Calculated properties

Within r2SCAN+D3(BJ), monoclinic HfPt₂Se₅Te (space group Cm, monoclinic) is found to have an average distance d_avg from Se to the 3 nearest atoms of 2.560 Å.
monoclinic Ga₃Te₂Se (space group C2/m, monoclinic) was studied in r2SCAN+D3(BJ), where its average distance d_avg from Se to the 3 nearest atoms equals 2.498 Å.
NbW3SeS3Te4 (space group Pm) was studied in PBE+D3(BJ), where its average distance d_avg from Se to the 3 nearest atoms equals 2.551 Å and its average distance d_avg from S to the 3 nearest atoms equals 2.423 Å.
Within PBE+D3(BJ), In6Te2SeS3 (space group Cm) is found to have an average distance d_avg from Se to the 3 nearest atoms of 2.635 Å and an average distance d_avg from Te to the 3 nearest atoms of 2.809 Å.
Within LDA, monoclinic ordered In₄Se₁.₂₅S₁.₇₅ (space group Pm, monoclinic) is found to have an average distance d_avg from Se to the 3 nearest atoms of 2.701 Å and an average distance d_avg from S to the 3 nearest atoms of 2.588 Å.
monoclinic arsenic(III) selenide (space group C2/m, monoclinic) was studied in PBE+D3(BJ), where its average distance d_avg from Se to the 3 nearest atoms equals 2.635 Å.
Hf3S3TeSe2 (space group C2/m) was studied in PBE+D3(BJ), where its average distance d_avg from Se to the 3 nearest atoms equals 2.652 Å and its average distance d_avg from Te to the 3 nearest atoms equals 2.849 Å.
Hf2Sn2S3Te3Se2 (space group Pm) was studied in r2SCAN+D3(BJ), where its average distance d_avg from Se to the 3 nearest atoms equals 2.697 Å and its average distance d_avg from Te to the 3 nearest atoms equals 2.909 Å.
Within rVV10, monoclinic ordered GeS₀.₂₅Te₀.₅Se₀.₂₅ (space group Pm, monoclinic) is found to have an average distance d_avg from Se to the 3 nearest atoms of 2.639 Å and an average distance d_avg from Te to the 3 nearest atoms of 2.819 Å.
Within rev-vdW-DF2, monoclinic ordered W₀.₂₅Mo₀.₇₅Se₀.₅Te₁.₅ (space group Pm, monoclinic) is found to have an average distance d_avg from Se to the 3 nearest atoms of 2.556 Å.
Within PBE+D3(BJ), monoclinic PdTa₂S₄TeSe (space group Cm, monoclinic) is found to have an average distance d_avg from Se to the 3 nearest atoms of 2.552 Å and an average distance d_avg from Te to the 3 nearest atoms of 2.910 Å.
monoclinic ordered Bi₂SeS₁.₅Te₀.₅ (space group Cm, monoclinic) was studied in PBE+D3(BJ), where its average distance d_avg from Se to the 3 nearest atoms equals 2.856 Å and its average distance d_avg from S to the 3 nearest atoms equals 2.841 Å.
Within rev-vdW-DF2, monoclinic ordered BiSb₃Se₀.₅S₅.₅ (space group Pm, monoclinic) is found to have an average distance d_avg from Se to the 3 nearest atoms of 2.810 Å and an average distance d_avg from S to the 3 nearest atoms of 2.765 Å.
Within PBEsol, monoclinic ordered Sb₂Se₀.₅STe₁.₅ (space group Cm, monoclinic) is found to have an average distance d_avg from Se to the 3 nearest atoms of 2.801 Å and an average distance d_avg from S to the 3 nearest atoms of 2.788 Å.
monoclinic BiSbSe₂Te (space group P2/m, monoclinic) was studied in PBE+D3(BJ), where its average distance d_avg from Se to the 3 nearest atoms equals 2.847 Å.